r2SCAN gives Y3CuGa2 in Pnma a states at the Fermi level of 0.67 per eV per atom.
r2SCAN+rVV10 gives C14H26Cl4Hg2N2O4P2S2 in P-1 a nearest neighbours (N–H) of 1.02 Å, a nearest neighbours (H–C) of 1.08 Å, a nearest neighbours (C–C) of 1.39 Å, a nearest neighbours (C–O) of 1.47 Å, a nearest neighbours (P–O) of 1.57 Å and a nearest neighbours (P–S) of 1.99 Å.
r2SCAN predicts that ScHfNiRh intermetallic in F-43m, No. 216 has a bulk modulus of 154 GPa.
r2SCAN predicts that YNi4ZnGa2 intermetallic in R-3m, No. 166 has a volume of 14.2 Å³/atom.
r2SCAN+U shifted to the HSE06 gap gives Ba3NiRuSbO9 in P-3m1, No. 164 a refractive index at long wavelengths of 2.14, an electronic permittivity of 4.59, a refractive index at 589 nm of 2.24, a birefringence at long wavelengths of 0.032, a birefringence at 589 nm of 0.049 and an onset of direct absorption at 1 per μm of 2.85 eV.
r2SCAN+rVV10 gives SbPSe3 in Pnma a nearest neighbours (P–Se) of 2.43 Å and a nearest neighbours (Sb–Se) of 2.62 Å.
r2SCAN gives the rubidium gadolinium beryllium fluoride RbGdBeF6 in P2_1/m, No. 11 an energy of formation of -3.85 eV/atom.
r2SCAN gives RuPdZnAl in F-43m an elastic constant (C11) of 299 GPa, an elastic constant (C12) of 142 GPa and an elastic constant (C44) of 114 GPa.
r2SCAN+rVV10 predicts that KOsONCl5 in P21/m has a hole mass (along b) of 2.4 m_e and a hole mass (at 4° from a) of 9.1 m_e.
r2SCAN predicts that Ag6Al intermetallic in I4/mmm, No. 139 has a shear modulus of 30.4 GPa, a Young's modulus of 83.3 GPa, a Poisson ratio of 0.37, a density of 9.43 g/cm³, a hydrostatic bulk modulus of 105 GPa and a universal anisotropy index of 1.7.
r2SCAN gives Zr3TiGa2 in Cmmm a states at the Fermi level per eV per atom of its element (Zr 4d) of 0.76, a states at the Fermi level per eV per atom of its element (Ti 3d) of 0.70, a states at the Fermi level per eV per atom of its element (Ga 4s) of 0.013 and a states at the Fermi level per eV per atom of its element (Ga 4p) of 0.27.
r2SCAN gives MgRhPt3 intermetallic in Cmcm, No. 63 a nearest neighbours (Mg–Pt) of 2.70 Å and a nearest neighbours (Rh–Pt) of 2.72 Å.